DFT results

PBE predicts that a Co1 Ni2 Si6(11-20) slab (P-3m1) (7.5 Å film) (remark: doubtful: it includes the strain energy of another functional's geometry) has a surface energy of 1.4 J/m². PBE gives an In2 O3(100) slab (C2/m) (5.8 Å film) (remark: doubtful: it includes the strain energy of another functional's geometry) a surface energy of 0.6 J/m². PET-OMAD-S (machine-learned potential) predicts that a C2 Cr1 Ta1(11-20) slab (P-6m2) (5.4 Å film) has a surface energy of 2.1 J/m². PET-OMat-S+D3(BJ) (machine-learned potential) predicts that a Hf1 O4 Si1(010) slab (Cmmm) (13.0 Å film) has a surface energy of 1.5 J/m². PBE predicts that the (11-20) surface of Rb2O (R-3m) (10.7 Å film) has a surface energy of 0.2 J/m². As measured, ZrC (Fm-3m) has a mean surface energy of 0.9 J/m². optB88-vdW predicts that a B1 ZrC(001) slab (4.7 Å film) (remark: doubtful: it includes the strain energy of another functional's geometry) has a surface energy of 1.9 J/m². PBE predicts that an Al6 In1(100) slab (C2/m) (14.2 Å film) (remark: doubtful: it includes the strain energy of another functional's geometry) has a surface energy of 0.7 J/m². r2SCAN+rVV10 predicts that a Heusler NbRu2Al(110) slab (4.3 Å film) (remark: doubtful: it includes the strain energy of another functional's geometry) has a surface energy of 2.9 J/m². PET-OMAD-S+D3(BJ) (machine-learned potential) predicts that an Al2 As1 P1(11-20) slab (R3m) (9.9 Å film) has a surface energy of 1.2 J/m². SevenNet-0+D3(BJ) (machine-learned potential) predicts that the (11-20) surface of MgCdS2 (R3m) (6.1 Å film) has a surface energy of 0.7 J/m². PET-OMat-S (machine-learned potential) gives a Mo1 Sb2 W1(11-20) slab (P-6m2) (5.4 Å film) a surface energy of 0.5 J/m². PBE gives an In1 Li2 Lu1(110) slab (Fm-3m) (7.2 Å film) a surface energy of 1.0 J/m².